Within TASK, a MnWTa2(110) slab [P4/mmm] (8.8 Å slab) (remark: doubtful: a missing or small moment may come from starting with too little spin, or none) is found to have a density of states within about 0.2 eV of the Fermi level of 0.713 states/eV per atom.

a PtMgLiSb(110) slab [F-43m] (9.1 Å slab) was studied in PBEsol, where its density of states within about 0.2 eV of the Fermi level equals 0.150 states/eV per atom.

an AlMnSi(010) slab [Pnma] (4.5 Å slab) was studied in PBEsol (remark: doubtful), where its surface energy equals 2.59 J/m².

A Na atom occupying a Sr lattice site in IrSrGe2 [C2/c] (site fraction 1/8) was studied in r2SCAN, where its substitution energy equals 1.83 eV.